DFT results

r²SCAN gives CdI2-type manganous iodide (remark: not the ground state) a largest spin moment on one atom of 4.375 μB. Measurements on it find an ordered moment of 4.6 μB (hexagonal, for Mn, neutron diffraction).

r²SCAN predicts that LiRu6P4 in P-6m2, No. 187 has a volume of 13.5 Å³/atom.

GGA-PBE gives ZnSe (zinc monoselenide) in P63/mmc, No. 194 a formation energy of -0.39 eV/atom. Experimentally, ZnSe (F-43m) has a formation enthalpy of -163 kJ/mol (298 K).

GFN1-xTB (tight binding) gives AlGaAs2 in P1, No. 1 an energy relative to the P3m1 order of -3.149 meV/atom.